Calculated properties

r2SCAN meta-GGA predicts that an isolated 2.33 nm thick (110) slab of cubic OsAl in Pm-3m, No. 221 (11-layer slab at 300 K, current in the [001] direction, from site projections within atomic spheres) has a fraction of the ballistic conductance carried by layer 1 from the top (Al/Os) of 10.9 %, a fraction of the ballistic conductance carried by layer 2 from the top (Al/Os) of 9.4 %, a fraction of the ballistic conductance carried by layer 3 from the top (Al/Os) of 7.7 %, a fraction of the ballistic conductance carried by layer 4 from the top (Al/Os) of 8.7 %, a fraction of the ballistic conductance carried by layer 5 from the top (Al/Os) of 8.8 % and a fraction of the ballistic conductance carried by layer 6 from the top (Al/Os) of 8.8 %.

r2SCAN meta-GGA predicts that an isolated 3.1 nm thick (111) slab of cubic copper in Fm-3m, No. 225 (15 atomic planes, ordered array of 9 O adatoms per nm² on the upper surface, at 300 K, current flow in the [10-1] direction, resolved by projecting onto atom-centered spheres) (remark: magnetic here, unlike the bulk, perhaps spuriously; functionals differ widely on its moments) has a fraction of the ballistic conductance carried by the adsorbed O atoms of 2.3 %, a fraction of the ballistic conductance carried by layer 1 from the top of 5.5 %, a fraction of the ballistic conductance carried by layer 2 from the top of 5.8 %, a fraction of the ballistic conductance carried by layer 3 from the top of 6.5 %, a fraction of the ballistic conductance carried by layer 4 from the top of 6.7 % and a fraction of the ballistic conductance carried by layer 5 from the top of 6.6 %.

r2SCAN meta-GGA gives a freestanding [0001]-oriented nanowire, 0.65 nm in diameter, of trigonal ditantalum nitride in P-3m1, No. 164 (12 atoms/cell, cell formula Ta8N4, 300 K, I ∥ wire axis, site-projected within atomic spheres) (remark: magnetic here, unlike the bulk, perhaps spuriously; another spin state competes; very sensitive to the Fermi level) a fraction of the ballistic conductance carried by undercoordinated atoms of 78.0 %.

r2SCAN meta-GGA gives a free-standing 0.75 nm thick (101) film of W2N in I41/amd (12 atomic layers, both faces W-terminated and cut 0.94 Å above the next N/W layer, 300 K, current along [010], by projection on atomic spheres) (remark: magnetic here, unlike the bulk, perhaps spuriously; functionals differ widely on its moments; another spin state competes) a ballistic conductance projected onto layer 1 from the top (W), normalised to the total of 19.0 %, a ballistic conductance projected onto layer 2 from the top (W), normalised to the total of 7.4 %, a ballistic conductance projected onto layer 3 from the top (N), normalised to the total of 2.4 %, a ballistic conductance projected onto layer 4 from the top (N), normalised to the total of 1.6 %, a ballistic conductance projected onto layer 5 from the top (W), normalised to the total of 9.5 % and a ballistic conductance projected onto layer 6 from the top (W), normalised to the total of 10.0 %.

r2SCAN meta-GGA gives a freestanding [110]-oriented nanowire, 1.07 nm in diameter, of cubic purple plague in Fm-3m, No. 225 (21 atoms/cell, cell formula Al14Au7, 300 K, I ∥ wire axis, site-projected within atomic spheres) (remark: partly reconstructed from the ideal cut) a fraction of the ballistic conductance carried by undercoordinated atoms of 80.0 %.

r2SCAN meta-GGA gives an isolated 1.12 nm thick (10-10) slab of hexagonal molybdenum phosphide in P-6m2, No. 187 (8 atomic planes, asymmetric terminations, P-terminated upper surface with an ordered array of 9.7 O adatoms per nm², 300 K, current parallel to [0001], site-projected within atomic spheres) a fraction of the ballistic conductance carried by the adsorbed O atoms of 1.7 %, a ballistic conductance projected onto layer 1 from the top (P), normalised to the total of 1.5 %, a ballistic conductance projected onto layer 2 from the top (Mo), normalised to the total of 21.4 %, a ballistic conductance projected onto layer 3 from the top (P), normalised to the total of 1.7 %, a ballistic conductance projected onto layer 4 from the top (Mo), normalised to the total of 21.8 % and a ballistic conductance projected onto layer 5 from the top (P), normalised to the total of 1.1 %.

r2SCAN meta-GGA predicts that an isolated 4.28 nm thick (010) slab of orthorhombic titanium disilicide in Cmcm, No. 63 (31-atomic-layer slab, Si-terminated on both sides, unrelaxed spacing of 1.99 Å to the subsurface Ti layer, T = 300 K, transport along [100], projected onto atomic spheres) has a ballistic conductance projected onto layer 7 from the top (Ti), normalised to the total of 6.3 %, a ballistic conductance projected onto layer 8 from the top (Si), normalised to the total of 0.5 %, a ballistic conductance projected onto layer 9 from the top (Si), normalised to the total of 0.5 %, a ballistic conductance projected onto layer 10 from the top (Ti), normalised to the total of 5.3 %, a ballistic conductance projected onto layer 11 from the top (Si), normalised to the total of 1.2 % and a ballistic conductance projected onto layer 12 from the top (Ti), normalised to the total of 5.7 %.